Calculated properties

[AM05] AlGaSb2O8 (space group P2, no. 3), biaxially strained by +1% in the (001) plane, cell otherwise fixed: calculated bandgap energy = 1.75 eV